DFT results

Cl2O2Pb2Sr (C2/m, monoclinic) by r²SCAN+rVV10 => volume 23.9 Å³/atom